DFT results

## Ba2ZrTiO6 [P4mm]
DFT-LDA results
lattice constant a: 5.683 Å
lattice constant c: 4.123 Å

## cubic ordered Hf0.75Ti0.25N [Pm-3m, #221], vanadium substituting for titanium, site fraction 1/4
MACE-MPA-0 (machine-learned potential) results
substitution energy: 1.34 eV

## orthorhombic ordered CdSe0.5S0.5 [Pmn21, #31], (100) facet, 6.4-Å-thick slab
AM05 results
electron affinity: 3.78 eV

## Al6Co, (001) thin film, with a thickness of about 13 Å
GGA-PBE results
calculated band gap: 0.00 eV

## ReSb4 [P-1], (010) surface, 19.4 Å film
PET-OMAD-S (machine-learned potential) results
surface energy: 0.61 J/m2

## TiSiC2 [P3m1], neutral C interstitial, 36-atom cell, from the pure elements
GGA-PBE results
formation energy: 1.92 eV

## orthorhombic NiPdCoFe3 [Amm2, #38], (010) facet, 7.1-Å-thick slab
DFT-LDA results
magnetic moment: 1.81 μB/atom

## tetragonal ordered Cs0.5K0.5F [P4/mmm, #123]
PET-MAD-S 1.6+D3(BJ) (machine-learned potential) results
volume: 23.2 Å³/atom

## trigonal vanadium(IV) sulfide [P-3m1, #164], 2D slab, 1-layer-thick film
DFT-LDA results
work function: 5.68 eV

## orthorhombic ordered Mg0.5Cd0.5Se [Pmn21, #31], (100) facet, 8.5-Å-thick slab
GGA-PBEsol results
calculated smallest direct gap: 2.002 eV

## cubic barium dichloride, calcium substituting for barium, site fraction 1/8
HSE06@PBE results
calculated widest gap near the Fermi level: 6.394 eV
calculated gap between filled and empty levels: 6.394 eV

## trigonal ordered Cd0.5Zn0.5O [P3m1, #156], (11-20) facet, 8.4-Å-thick slab
DFT-LDA results
calculated smallest direct gap: 0.851 eV

## hexagonal CuNi [P-6m2, #187]
optB86b-vdW results
magnetic moment: 0.00 μB/atom

## LuInScAlO6 [R3], neutral Al-on-Sc antisite, 40-atom cell
HSE06 hybrid DFT results
calculated widest gap near the Fermi level: 5.025 eV
calculated gap between filled and empty levels: 5.025 eV

## orthorhombic ordered Zr0.5Ti0.5GeSi [F222, #22]
PET-OMAD-S (machine-learned potential) results
volume: 15.9 Å³/atom

## orthorhombic GaIn2PAs2 [Imm2, #44], titanium substituting for indium (next to 4 As), site fraction 1/10
r²SCANh results
remark: doubtful
net spin moment of the cell: 1 μB